- CH2CHCH2* + O* → CH2CHCH* + OH* on Mo(110): optB88-vdW//rev-vdW-DF2 (remark: the same calculation in rev-vdW-DF2 missed its lab check) energy barrier measured from the isolated adsorbed reactants 1.43 eV
- reaction Ru(dmbd)(CO)3* + O* → Ru(CH3C(CH)C(CH2)CH3)(CO)3* + OH* on Ru(0001) precovered with 7.5 O per nm², 1.59 nm² cell, dmbd: 2,3-dimethylbutadiene: r2SCAN+rVV10//rev-vdW-DF2 (remark: the same calculation in rev-vdW-DF2 missed its lab check on clean surfaces' barriers; an adsorbed state may be short-lived) energy barrier measured from the isolated adsorbed reactants 1.41 eV
- step Rh(CH2CHCH2)* + O* ⟶ CH2CHCH2O* + Rh* on the Rh(111) slab: r2SCAN+rVV10//rev-vdW-DF2 (remark: the same calculation in rev-vdW-DF2 missed its lab check; the saddle is only one stage's, and another may be higher; DFT didn't follow the whole path; the slab's lower magnetic state isn't used) energy barrier measured from the isolated adsorbed reactants 1.80 eV